When KLiRuCl6 (space group P-31c) is calculated with r²SCAN+rVV10, the average QTAIM charge of K is 0.88 e, the average QTAIM charge of Li is 0.91 e, the average QTAIM charge of Ru is 1.45 e and the average QTAIM charge of Cl is -0.54 e.
We ran r²SCAN with HSE06 band edges on Nb on Zr's site in Hf3ZrO8 (space group P1) and found that its zero-phonon line (ZPL) for hole capture at q = 0 is 3.93 eV.
We ran HSE06+D3 on cubic lithium iodide (space group Fm-3m, no. 225) and found that its highest zone-centre mode frequency (LO/TO splitting included) is 304 cm^-1 and its zone-center LO phonon frequency is 304 cm^-1.
When SiGe(110) deposited on cubic CdSe(110) is calculated with r²SCAN+rVV10, the interfacial dipole is 0.52 eV.
When orthorhombic MnRhIrPt (space group Pmmm, no. 47) is calculated with r2SCAN meta-GGA, the EFG asymmetry (Rh) is 0.03.
We ran HSE06+SOC on orthorhombic NbO2I (space group Pnma, no. 62) and found that its thermopower S (undoped, a direction, 900 K) is 430 μV/K and its intrinsic c-axis thermopower at 900 K is 3 μV/K.
We ran r2SCAN meta-GGA on La3Rh2PtSn3 (space group P-62m) and found that its Pt-site Vzz is 0.25 ×10²¹ V/m² and its EFG asymmetry (Pt) is 0.00.
We ran HSE06+SOC on mobile holes (h⁺) in triclinic Rb4SnO4 (space group P-1, no. 2) (remark: The holes are so heavy that they may hop rather than move in bands, which the calculation assumes) and found that its maximum S²σ/τ at 600 K is 5.7 ×10¹⁰ W/(m K² s) and its maximum S²σ/τ at 900 K is 5.6 ×10¹⁰ W/(m K² s).